Computed values

| Crystal | Space group | Theory | Remark | Result | experiment |
|---|---|---|---|---|---|
| NaEuGeO4 | Pnma | r2SCAN and HSE06 | - | electronic permittivity 3.06; ionic permittivity 6.15; refractive index 1.75; birefringence 0.057; reflectance below the gap 0.074; electronic polarisability 9.76 Å³ per formula unit | - |
| Rb4Mg3H10 | Cmce | r2SCAN meta-GGA | - | electronic permittivity 2.96; ionic permittivity 5.31; refractive index 1.72; birefringence 0.016; reflectance below the gap 0.070; electronic polarisability 26.7 Å³ per formula unit | - |
| cerium scandate | Pnma | r2SCAN+U and HSE06 | - | electronic permittivity 4.43; refractive index 2.10; birefringence 0.013; reflectance below the gap 0.127; electronic polarisability 8.37 Å³ per formula unit; highest polar longitudinal frequency 671 cm-1 | - |
| CuNiRhF6 | P42nm | PBEsol+U | - | electronic permittivity 3.79; ionic permittivity 3.12; refractive index 1.95; birefringence 0.006; reflectance below the gap 0.103; electronic polarisability 12.4 Å³ per formula unit | - |
| CaAl2Si2O8 | P21 | HSE06 hybrid DFT | - | electronic permittivity 2.42; refractive index 1.56; birefringence 0.032; reflectance below the gap 0.047; electronic polarisability 13.2 Å³ per formula unit | refractive index 1.581 (svyatoslavite, at 589 nm, greatest principal value); CaAl2Si2O8 (anorthite, P-1): size of the birefringence 0.013 (single crystal, at 589 nm) |
| Ba2GaAsO | P21/m | r2SCAN and r2SCAN+rVV10 | - | electronic permittivity 10.4; ionic permittivity 13.3; refractive index 3.22; birefringence 0.606; reflectance below the gap 0.277; electronic polarisability 24.3 Å³ per formula unit | - |
| AgAlSnSe4 | I-4 | HSE06 hybrid DFT | - | electronic permittivity 6.58; refractive index 2.57; birefringence 0.005; reflectance below the gap 0.193; electronic polarisability 29.0 Å³ per formula unit | - |
| LaBi2O4I | P4/mmm | HSE06 hybrid DFT | - | electronic permittivity 5.74; refractive index 2.40; birefringence 0.229; reflectance below the gap 0.169; electronic polarisability 23.0 Å³ per formula unit | - |
| BaCa(SO4)2 | P-3m1 | HSE06 hybrid DFT | - | electronic permittivity 2.35; refractive index 1.53; birefringence 0.015; reflectance below the gap 0.044; electronic polarisability 14.1 Å³ per formula unit | - |
| CaHfTeO6 | P-31c | r2SCAN meta-GGA | - | electronic permittivity 3.48; ionic permittivity 7.60; refractive index 1.87; birefringence 0.226; reflectance below the gap 0.091; electronic polarisability 13.2 Å³ per formula unit | - |
| NaLaCoWO6 | P21 | HSE06 hybrid DFT | - | electronic permittivity 4.39; refractive index 2.10; birefringence 0.059; reflectance below the gap 0.125; electronic polarisability 15.3 Å³ per formula unit | - |
| ZnScInS3 | Cmcm | r2SCAN meta-GGA | has imaginary modes | electronic permittivity 7.62; refractive index 2.76; birefringence 0.036; reflectance below the gap 0.219; electronic polarisability 22.0 Å³ per formula unit; highest polar longitudinal frequency 362 cm-1 | - |
| TlFeBr3 | Pnma | r2SCAN+U+rVV10 and HSE06 | - | electronic permittivity 4.57; ionic permittivity 7.95; refractive index 2.14; birefringence 0.015; reflectance below the gap 0.132; electronic polarisability 17.9 Å³ per formula unit | - |
| TlMnF4 | C2/c | HSE06 hybrid DFT | - | electronic permittivity 3.02; refractive index 1.74; birefringence 0.008; reflectance below the gap 0.073; electronic polarisability 8.71 Å³ per formula unit | - |
| BaBiRuO6 | P312 | r2SCAN and HSE06 | - | electronic permittivity 5.04; ionic permittivity 10.1; refractive index 2.24; birefringence 0.608; reflectance below the gap 0.147; electronic polarisability 20.1 Å³ per formula unit | - |
| lanthanum vanadite | Imma | HSE06 hybrid DFT | - | electronic permittivity 5.15; refractive index 2.27; birefringence 0.148; reflectance below the gap 0.151; electronic polarisability 8.39 Å³ per formula unit | - |